First-principles data

Compound; Symmetry; System; Theory; Remark; E_vac − E_CBM [eV]
ordered GeSe0.5S0.5(103); P21/m; terminated by Se over S, from the bulk band edges; HSE06; -; 4.08
BeO4Zn3(010); Pmn21; terminated by O over Zn, from the bulk band edges; r²SCAN; -; 4.42
ordered GeTe0.8Se0.2(11-1); C2/m; terminated by a half-occupied layer of Se over Ge, from the bulk band edges; r²SCAN+rVV10; -; 4.18
MgGa2O4; P4122; (110) surface, ending in half a plane of Ga over MgGaO4 and Ga, from the bulk band edges; r²SCAN; -; 3.13
zirconium triselenide (ZrSe3); Cmcm; (110)-oriented surface, terminated by Se over Zr, from the bulk band edges; r²SCAN+rVV10; -; 4.66
BeN4Si2Zn(102); I-4; terminated by ZnBeSi2N3 over N, from the bulk band edges; HSE06; -; 2.40
AsBO3Sr3(10-13); P63/mmc; terminated by a half-occupied layer of As over SrO3, from the bulk band edges; HSE06; -; 1.52
SVPO (Ag2VO2(PO4)); C2/m; (201)-oriented surface, terminated by 2 Ag over O, from the bulk band edges; r²SCAN; -; 4.74
BaNb10O19Si(0001); P63; terminated by a half-occupied layer of Ba over 3 O, from the bulk band edges; r²SCAN; -; 4.12
RbAu; Pm-3m; (100) surface, ending in half a plane of Au over Rb, from the bulk band edges; r²SCAN; -; 4.28
Ag4BaTe3(001); P4/mmm; terminated by a half-occupied layer of Ba over Te, from the bulk band edges; HSE06; -; 1.26
Ag2SiTe4Zn(112); I-4; terminated by Te over Ag2ZnSi, from the bulk band edges; r²SCAN+rVV10; -; 4.84
Ba3O9Sc2W(10-11); P-3m1; terminated by ScO2 over BaO, from the bulk band edges; HSE06; -; 1.11
GaInMgTe4(001); I-4; terminated by a half-occupied layer of In over 2 Te, from the bulk band edges; HSE06; -; 3.28
MgO2Sr(100); Pnma; terminated by Mg (out of SrMg) over a half-occupied layer of O, Sr (out of SrMg), O, O, SrMg, 2 O, SrMg and O, from the bulk band edges; r²SCAN; -; -0.47
NiPdF6; R-3; (01-12) surface, ending in half a plane of F over 2 F and NiPd, from the bulk band edges; r²SCAN+U; -; 7.38
As4BeCdSn2(001); I-42m; terminated by a half-occupied layer of BeCd over 2 As, from the bulk band edges; r²SCAN+rVV10; -; 4.97
BaCoO5Sm2(013); Immm; terminated by O over O and Sm, from the bulk band edges; r²SCAN+U; 4f levels left out; 1.75
AlF5Mn(001); Cmcm; terminated by a half-occupied layer of Mn over 2 F, from the bulk band edges; r²SCAN+U; -; 2.69
Ca3N3V(010); Cmcm; terminated by 3 Ca over 3 N, from the bulk band edges; r²SCAN; -; 1.27
germanium(II) fluoride (GeF2); P212121; (001)-oriented surface, terminated by F over Ge, from the bulk band edges; HSE06; -; 2.43
RbF·H2O(101); Pnma; terminated by F over RbH2, from the bulk band edges; HSE06; -; 0.83
AgCuIn2S4(110); I-4; terminated by S over AgIn, from the bulk band edges; HSE06; -; 4.79
BaNi4O8(01-12); R-3m; terminated by 2 O over BaNi2, from the bulk band edges; r²SCAN; -; 4.11